DFT results

Q: What does transition-state theory on HSE06-D3(BJ)//r²SCAN+rVV10 give for the reaction O-SiH2Me* + NH3 → O-SiHMe(NH2)* + H2 (co-reactant's ligand exchange; following O-H* + SiH3Me → O-SiH2Me* + H2; the grafted Si is bonded to one O of the surface) on α-cristobalite SiO2(101) with 4.9 single silanols per nm² (1.63 nm² cell) (remark: r2SCAN+rVV10 missed its lab check on barriers; a higher saddle may lie on the way)?
A: The log10 of the rate constant (s⁻¹) for reaction from the adsorbed state at 300 °C is -0.7 and the log10 of the rate constant (s⁻¹) for reaction from the adsorbed state at 400 °C is 0.9.